Computed values

## fluorosilicate glass (SiOF) with 7% F (modelled as Si36F8O68), reaction Si-F + HCl → Si-Cl + HF of one molecule with one Si-F bond, at one 1.58 Å bond picked for a low transition state, with the attacked Si bonded to F at 1.58, O at 1.60, O at 1.61 and O at 1.61 Å, and the leaving F to 1 Si
r2SCAN+rVV10 results
remark: the glass is a bond-switching model
ZPVE contribution to the reactant-complex energy (w.r.t. the infinitely separated molecule and glass): 0.05 eV
zero-point energy (ZPE) contribution to the transition state energy, referenced to the isolated molecule and the empty glass: 0.00 eV
zero-point contribution to the reaction energy (referenced to the isolated molecule and the empty glass, by-product in the gas phase): 0.04 eV

## hydrogenated silicon-rich silicon nitride (SRN, a-SiN:H, H atomic fraction 13%) represented by Si₅₂N₅₆H₁₆, reaction Si-N + NH3 → Si-NH2 + H-N of one molecule with one Si-N bond, at one 1.83 Å bond picked for a low product, with the attacked Si bonded to 3 N and 1 Si, and the leaving N to 3 Si at angles of 114° and 125° to the bond
r2SCAN+rVV10 results
remark: the glass is a bond-switching model
ZPVE contribution to the reactant-complex energy (w.r.t. the infinitely separated molecule and glass): 0.16 eV
zero-point energy (ZPE) contribution to the transition state energy, referenced to the isolated molecule and the empty glass: 0.06 eV
ZPE-corrected minus uncorrected reaction energy (both measured from the free gas and the empty glass): 0.11 eV

## hydrogenated amorphous silicon carbonitride (SiCN:H) with 39% H (modelled as Si36N22C28H54), reaction Si-N + H2O → Si-OH + H-N of one molecule with one Si-N bond, at one 1.72 Å bond picked as typical, with the attacked Si bonded to 3 N and 1 C, and the leaving N to 1 H and 2 Si at angles of 118° and 128° to the bond
r2SCAN+rVV10 results
remark: the glass is a bond-switching model
ZPVE contribution to the reactant-complex energy (w.r.t. the infinitely separated molecule and glass): 0.07 eV
ZPE-corrected minus uncorrected reaction energy (both measured from the free gas and the empty glass): 0.11 eV

## bridged organosilica glass (SiCOH) with 25% CH₂ and 75% O bridges (simulated as Si₃₂C₁₆O₄₈H₃₂), reaction Si-O + H2O → Si-OH + H-O of one molecule with one Si-O bond, scission of one 1.63 Å bond chosen for its low-lying transition state, with 3 O and 1 C around the attacked silicon and 2 Si subtending 138° at the leaving oxygen
r2SCAN+rVV10 results
remark: the glass is a bond-switching model
ZPVE contribution to the reactant-complex energy (w.r.t. the infinitely separated molecule and glass): 0.07 eV
ZPE-corrected minus uncorrected reaction energy (both measured from the free gas and the empty glass): 0.12 eV

## P-doped silica glass (PSG, atomic P/Si = 1/8, Si₃₂P₄O₇₄ supercell), reaction Si-O + HCl → Si-Cl + H-O of one molecule with one Si-O bond, one scissile bond of 1.63 Å selected for a low-lying transition state, with 4 O around the target Si and 2 Si around the leaving O, whose other bond is at 137° to it
r2SCAN+rVV10 results
remark: the glass is a bond-switching model
ZPVE contribution to the reactant-complex energy (w.r.t. the infinitely separated molecule and glass): 0.05 eV
ZPE-corrected minus uncorrected reaction energy (both measured from the free gas and the empty glass): 0.13 eV

## organosilicate glass (SiCOH) with CH3/Si = 1 (Si₂₂C₂₂O₃₃H₆₆ model), reaction Si-CH3 + H2 → Si-H + CH4 of one molecule with one Si-CH3 bond, for one representative 1.84 Å Si–C bond, attacked Si coordinated by 3 O and 1 C, leaving C by 3 H and 1 Si, at 111°, 111° and 111° to the breaking bond
r2SCAN+rVV10 results
remark: the glass is a bond-switching model
ZPVE contribution to the reactant-complex energy (w.r.t. the infinitely separated molecule and glass): 0.03 eV
zero-point contribution to the reaction energy (referenced to the isolated molecule and the empty glass, by-product in the gas phase): 0.19 eV

## a-GeS₂, reaction Ge-S + H2O → Ge-OH + H-S of one molecule with one Ge-S bond, breaking one 2.14 Å bond picked so that both TS and product lie low in energy, where the target Ge has 3 bonds to S and the outgoing S has 2 to Ge meeting at 100°
r2SCAN+rVV10 results
remark: a learned potential made the glass
ZPVE contribution to the reactant-complex energy (w.r.t. the infinitely separated molecule and glass): 0.06 eV

## a-SiC:H with 42 at.% H (modeled as Si₄₀C₄₄H₆₀), reaction Si-Si + H2 → Si-H + H-Si of one molecule with one Si-Si bond, at one 2.4 Å bond picked as typical, with the attacked Si bonded to 3 C and 1 Si, and the leaving Si to 1 H, 1 C and 2 Si at angles of 106°, 107° and 115° to the bond
r2SCAN+rVV10 results
remark: the glass is a bond-switching model
ZPVE contribution to the reactant-complex energy (w.r.t. the infinitely separated molecule and glass): 0.06 eV
ZPE-corrected minus uncorrected reaction energy (both measured from the free gas and the empty glass): 0.21 eV

## hydrogenated amorphous silicon carbonitride (SiCN:H) with 21% H (modelled as Si46N32C26H28), reaction Si-N + H2O → Si-OH + H-N of one molecule with one Si-N bond, at one 1.79 Å bond picked as typical, with the attacked Si bonded to 3 N and 1 C, and the leaving N to 3 Si at angles of 116° and 120° to the bond
r2SCAN+rVV10 results
remark: the glass is a bond-switching model; this glass's gap and easiest reactions may be those of defects
ZPVE contribution to the reactant-complex energy (w.r.t. the infinitely separated molecule and glass): 0.10 eV

## a-MgSiO₃, reaction Si-O + H2O → Si-OH + H-O of one molecule with one Si-O bond, attack at Si with 4 O nearest neighbors, breaking a typical 1.62 Å bond to O, which has 1 Si and 2 Mg neighbors and bond angles of 98° and 130° with that bond
r2SCAN+rVV10 results
remark: a learned potential made the glass; other bonds change too
ZPVE contribution to the reactant-complex energy (w.r.t. the infinitely separated molecule and glass): 0.13 eV

## a-Al₂O₃, reaction Al-O + NH3 → Al-NH2 + H-O of one molecule with one Al-O bond, single typical site: bond length 1.82 Å, Al under attack with 5 O neighbors, departing O with 3 Al neighbors and angles to the bond of 118° and 132°
r2SCAN+rVV10 results
remark: a learned potential made the glass; other bonds change too
ZPVE contribution to the reactant-complex energy (w.r.t. the infinitely separated molecule and glass): 0.20 eV

## hydrogenated amorphous silicon, with 10% H (modelled as H12Si108), reaction Si-Si + H2 → Si-H + H-Si of one molecule with one Si-Si bond, at one 2.36 Å bond picked as typical, with the attacked Si bonded to 4 Si, and the leaving Si to 4 Si at angles of 88°, 102° and 111° to the bond
r2SCAN+rVV10 results
remark: a learned potential made the glass; some cells of the glass have a lower form
ZPVE contribution to the reactant-complex energy (w.r.t. the infinitely separated molecule and glass): 0.09 eV

## organosilicate glass (SiCOH) with two methyl groups to three Si (modelled as Si27C18O45H54), reaction Si-O + H2S → Si-SH + H-O of one molecule with one Si-O bond, at one 1.63 Å bond picked for a low transition state, with the attacked Si bonded to 4 O, and the leaving O to 2 Si at an angle of 126° to the bond
r2SCAN+rVV10 results
remark: the glass is a bond-switching model
ZPVE contribution to the reactant-complex energy (w.r.t. the infinitely separated molecule and glass): 0.06 eV
zero-point energy (ZPE) contribution to the transition state energy, referenced to the isolated molecule and the empty glass: 0.00 eV
ZPE-corrected minus uncorrected reaction energy (both measured from the free gas and the empty glass): 0.12 eV

## H-containing amorphous SiOCN (11 at.% H, simulated as Si₄₀O₄₀N₁₈C₁₀H₁₄), reaction Si-C + NH3 → Si-NH2 + H-C of one molecule with one Si-C bond, for one representative 1.84 Å Si–C bond, attacked Si coordinated by 1 O and 3 C, leaving C by 2 H and 2 Si, at 105°, 109° and 114° to the breaking bond
r2SCAN+rVV10 results
remark: the glass is a bond-switching model; other bonds change too
ZPVE contribution to the reactant-complex energy (w.r.t. the infinitely separated molecule and glass): 0.15 eV

## a-Na₂Si₂O₅, reaction Na-O + H2O → Na-OH + H-O of one molecule with one Na-O bond, for cleavage of one typical Na–O bond of length 2.23 Å, Na center bound to 5 O, departing O bound to 1 Si and 3 Na, angles at O of 97°, 97° and 134° to the bond
r2SCAN+rVV10 results
remark: a learned potential made the glass; other bonds change too
ZPVE contribution to the reactant-complex energy (w.r.t. the infinitely separated molecule and glass): 0.10 eV

## H-containing amorphous SiBCN (8 at.% H, simulated as Si₂₈B₂₄N₅₄C₈H₁₀), reaction Si-N + H2 → Si-H + H-N of one molecule with one Si-N bond, cleavage of one 1.86 Å bond selected for a low-lying TS, attacked Si coordinated to 3 N and 1 C, departing N to 3 Si at 107° and 119° relative to the cleaved bond
r2SCAN+rVV10 results
remark: the glass is a bond-switching model; this glass's gap and easiest reactions may be those of defects
ZPVE contribution to the reactant-complex energy (w.r.t. the infinitely separated molecule and glass): 0.10 eV
zero-point energy (ZPE) contribution to the transition state energy, referenced to the isolated molecule and the empty glass: 0.09 eV
ZPE-corrected minus uncorrected reaction energy (both measured from the free gas and the empty glass): 0.28 eV

## a-Si₃N₄, reaction Si-N + NH3 → Si-NH2 + H-N of one molecule with one Si-N bond, single typical site: bond length 1.84 Å, Si under attack with 4 N neighbors, departing N with 3 Si neighbors and angles to the bond of 102° and 118°
r2SCAN+rVV10 results
remark: a learned potential made the glass; other bonds change too; the molecule is no longer intact at the start
ZPVE contribution to the reactant-complex energy (w.r.t. the infinitely separated molecule and glass): 0.21 eV

## hydrogen-free a-SiOC containing 9 at.% carbon (Si₄₂C₁₀O₆₄ cell), reaction Si-O + HF → Si-F + H-O of one molecule with one Si-O bond, scission of one 1.7 Å bond chosen for its low-lying transition state, with 3 O and 1 C around the attacked silicon and 2 Si subtending 125° at the leaving oxygen
r2SCAN+rVV10 results
remark: the glass is a bond-switching model
ZPVE contribution to the reactant-complex energy (w.r.t. the infinitely separated molecule and glass): 0.06 eV
zero-point energy (ZPE) contribution to the transition state energy, referenced to the isolated molecule and the empty glass: -0.01 eV
ZPE-corrected minus uncorrected reaction energy (both measured from the free gas and the empty glass): 0.11 eV

## amorphous hydrogenated silicon nitride (SiN:H) with 20 atomic percent hydrogen (simulation cell Si₄₄N₆₂H₂₆), reaction Si-N + H2O → Si-OH + H-N of one molecule with one Si-N bond, one reaction site selected for a low transition state, bond length 1.74 Å, 4 N on the attacked Si, 1 H and 2 Si on the leaving N, angles to that bond at N of 115° and 124°
r2SCAN+rVV10 results
remark: the glass is a bond-switching model
ZPVE contribution to the reactant-complex energy (w.r.t. the infinitely separated molecule and glass): 0.10 eV

## a-SiO₂, reaction Si-O + HBr → Si-Br + H-O of one molecule with one Si-O bond, one typical bond, r = 1.61 Å, θ(Si–O–Si) = 158°, nearest neighbors of attacked Si: 4 O, of leaving O: 2 Si
r2SCAN+rVV10 results
remark: a learned potential made the glass
ZPVE contribution to the reactant-complex energy (w.r.t. the infinitely separated molecule and glass): 0.05 eV
ZPE-corrected minus uncorrected reaction energy (both measured from the free gas and the empty glass): 0.14 eV

## B- and P-doped silica glass with B:P:Si = 3:2:14 (simulated as Si₂₈B₆P₄O₇₅), reaction Si-O + HF → Si-F + H-O of one molecule with one Si-O bond, one bond selected for low product energy, r = 1.61 Å, CN(attacked Si) = 4 O, CN(leaving O) = 1 B + 1 Si, angle at the leaving atom 130°
r2SCAN+rVV10 results
remark: the glass is a bond-switching model
ZPVE contribution to the reactant-complex energy (w.r.t. the infinitely separated molecule and glass): 0.08 eV
zero-point energy (ZPE) contribution to the transition state energy, referenced to the isolated molecule and the empty glass: -0.01 eV
ZPE-corrected minus uncorrected reaction energy (both measured from the free gas and the empty glass): 0.11 eV

## a-HfSiO₄, reaction Hf-O + H2 → Hf-H + H-O of one molecule with one Hf-O bond, one typical reaction site, bond length 2.24 Å, first shell of the attacked Hf: 6 O, of the leaving O: 1 Si and 2 Hf at 104° and 127° to the bond
r2SCAN+rVV10 results
remark: a learned potential made the glass
ZPVE contribution to the reactant-complex energy (w.r.t. the infinitely separated molecule and glass): 0.08 eV

## OSG (SiCOH) with one methyl group per three Si atoms (modeled as Si₃₀C₁₀O₅₅H₃₀), reaction Si-CH3 + HCl → Si-Cl + CH4 of one molecule with one Si-CH3 bond, site selected for a low-lying product state, Si–C distance 1.84 Å, first shell of 3 O and 1 C for the attacked Si, 3 H and 1 Si for the leaving C, Si–C–neighbor angles 111°, 111°, 111°
r2SCAN+rVV10 results
remark: the glass is a bond-switching model
ZPVE contribution to the reactant-complex energy (w.r.t. the infinitely separated molecule and glass): 0.05 eV
zero-point energy (ZPE) contribution to the transition state energy, referenced to the isolated molecule and the empty glass: 0.04 eV
zero-point contribution to the reaction energy (referenced to the isolated molecule and the empty glass, by-product in the gas phase): 0.08 eV

## a-SiO₂ with OH:Si = 1:6 (Si₃₆O₇₅H₆ cell), reaction Si-OH + NH3 → Si-NH2 + H2O of one molecule with one Si-OH bond, local environment of one typical 1.61 Å bond: 4 O around the attacked Si, 1 H and 1 Si on the leaving O, whose remaining bond makes 123° with that bond
r2SCAN+rVV10 results
remark: the glass is a bond-switching model
ZPVE contribution to the reactant-complex energy (w.r.t. the infinitely separated molecule and glass): 0.10 eV
zero-point energy (ZPE) contribution to the transition state energy, referenced to the isolated molecule and the empty glass: 0.01 eV
zero-point contribution to the reaction energy (referenced to the isolated molecule and the empty glass, by-product in the gas phase): -0.04 eV

## a-HfO₂, reaction Hf-O + NH3 → Hf-NH2 + H-O of one molecule with one Hf-O bond, single typical site: bond length 2.04 Å, Hf under attack with 6 O neighbors, departing O with 3 Hf neighbors and angles to the bond of 103° and 140°
r2SCAN+rVV10 results
remark: a learned potential made the glass; other bonds change too; counted from a lower form of the glass
ZPVE contribution to the reactant-complex energy (w.r.t. the infinitely separated molecule and glass): 0.10 eV

## a-Ta₃N₅, reaction Ta-N + H2O → Ta-OH + H-N of one molecule with one Ta-N bond, breaking one 1.93 Å bond picked so that both TS and product lie low in energy, where the target Ta has 6 bonds to N and the outgoing N has 2 to Ta meeting at 145°
r2SCAN+rVV10 results
remark: a learned potential made the glass; other bonds change too
ZPVE contribution to the reactant-complex energy (w.r.t. the infinitely separated molecule and glass): 0.09 eV

## a-Al₂SiO₅, reaction Al-O + H2O → Al-OH + H-O of one molecule with one Al-O bond, breaking one 1.7 Å bond picked so that both TS and product lie low in energy, where the target Al has 4 bonds to O and the outgoing O has 2 to Al meeting at 126°
r2SCAN+rVV10 results
remark: a learned potential made the glass; other bonds change too
ZPVE contribution to the reactant-complex energy (w.r.t. the infinitely separated molecule and glass): 0.10 eV

## B-doped silica glass with B/Si = 4/15 (simulated as Si₃₀B₈O₇₂), reaction B-O + NH3 → B-NH2 + H-O of one molecule with one B-O bond, for one 1.36 Å bond taken as typical, with O (linking 1 B and 1 Si at 145°) displaced from the attacked B (3-fold coordinated by O)
r2SCAN+rVV10 results
remark: the glass is a bond-switching model; other bonds change too
ZPVE contribution to the reactant-complex energy (w.r.t. the infinitely separated molecule and glass): 0.18 eV

## a-TiSi₂O₆, reaction Ti-O + H2O → Ti-OH + H-O of one molecule with one Ti-O bond, one scissile bond of 1.75 Å selected for a low-lying transition state, with 4 O around the target Ti and 2 Ti around the leaving O, whose other bond is at 99° to it
r2SCAN+rVV10 results
remark: a learned potential made the glass; other bonds change too; counted from a lower form of the glass
ZPVE contribution to the reactant-complex energy (w.r.t. the infinitely separated molecule and glass): 0.12 eV

## a-Ta₂O₅, reaction Ta-O + H2O → Ta-OH + H-O of one molecule with one Ta-O bond, one scissile bond of 2.06 Å selected for a low-lying transition state, with 5 O around the target Ta and 2 Ta around the leaving O, whose other bond is at 139° to it
r2SCAN+rVV10 results
remark: a learned potential made the glass; other bonds change too
ZPVE contribution to the reactant-complex energy (w.r.t. the infinitely separated molecule and glass): 0.12 eV

## amorphous SiO_x (x = 1.75) in a supercell of composition Si₄₀O₇₀, reaction Si-O + HF → Si-F + H-O of one molecule with one Si-O bond, single site chosen for a low-energy product: bond length 1.63 Å, Si under attack with 4 O neighbors, departing O with 2 Si neighbors and a bond angle of 139°
r2SCAN+rVV10 results
remark: the glass is a bond-switching model
ZPVE contribution to the reactant-complex energy (w.r.t. the infinitely separated molecule and glass): 0.07 eV
zero-point energy (ZPE) contribution to the transition state energy, referenced to the isolated molecule and the empty glass: 0.00 eV
ZPE-corrected minus uncorrected reaction energy (both measured from the free gas and the empty glass): 0.09 eV

## a-Si₂N₂O, reaction Si-N + H2 → Si-H + H-N of one molecule with one Si-N bond, for one typical Si–N bond of length 1.69 Å, Si bound to 1 O and 3 N, departing N bound to 3 Si, Si–N–Si angles of 90° and 156° to this bond
r2SCAN+rVV10 results
remark: a learned potential made the glass
ZPVE contribution to the reactant-complex energy (w.r.t. the infinitely separated molecule and glass): 0.14 eV